formula & system & theory & remark & result \\
\hline
the reaction CH2N* → CH2* + N* on Co(0001) & - & rev-vdW-DF2 & this method missed its lab check & activation energy from the adsorbed reactant 1.34 eV \\
decomposition of adsorbed Ru(CO)₄ to adsorbed Ru(CO)₃ and adsorbed CO on Ru(0001) with 3.9 preadsorbed H atoms per nm² & supercell area of 1.02 nm² & RPBE//rev-vdW-DF2 & a ligand is bound by another atom than usual; an adsorbed state may be short-lived; the search may have missed a lower arrangement of the layer; an earlier saddle may be higher; the top lies below the separated reactants or products & activation energy from the adsorbed reactant -0.13 eV \\
reaction Co(acac)3* → Co(CH3C(O)CHC(CH2)O)(acac)2* + H* on Si-terminated CoSi2(111) & acac: acetylacetonate & rev-vdW-DF2 & this method missed its lab check & activation energy from the adsorbed reactant 0.94 eV; apparent activation energy relative to the gas-phase reactant 0.01 eV \\
reaction Al(CH3)3* → Al(CH3)2* + CH3* on Al-terminated RuAl(100) precovered with 2.8 CH3 per nm² & supercell area of 1.07 nm² & r2SCAN+rVV10//rev-vdW-DF2 & the same calculation in rev-vdW-DF2 missed its lab check on clean surfaces' barriers & activation energy from the adsorbed reactant 1.14 eV; apparent activation energy relative to the gas-phase reactant -0.72 eV; transition-state energy relative to that on the clean surface, both referenced to the gas phase -0.13 eV \\
the reaction AlH(CH3)2I* → AlH(CH3)2* + I* on Al-terminated γ-TiAl(110) & - & rev-vdW-DF2 & this method missed its lab check; an adsorbate has partly split; only an estimate, as no saddle converged & activation energy from the adsorbed reactant 0.23 eV \\
reaction AlCpCl* → Al(Cp)* + Cl* on Al/Ir-terminated IrAl(110) & - & RPBE//rev-vdW-DF2 & - & activation energy from the adsorbed reactant 0.75 eV \\
cyclo[CH(SiH₃)CHCHCHCH](ads) → C5H5(ads) + SiH₃(ads) over Si-terminated NiSi₂ (111) & - & r2SCAN+rVV10//rev-vdW-DF2 & the same calculation in rev-vdW-DF2 missed its lab check & activation energy from the adsorbed reactant 1.44 eV; apparent activation energy relative to the gas-phase reactant -0.05 eV \\
reaction Ti(N(CH3)2)2(NH2)(Cp)* → Ti(N(CH3)2)(NH2)(Cp)* + N(CH3)2* on N/Ti-terminated TiN(100) & - & optB88-vdW//rev-vdW-DF2 & the same calculation in rev-vdW-DF2 missed its lab check; the barrier may be too low, as DFT didn't follow the whole path & activation energy from the adsorbed reactant 0.40 eV \\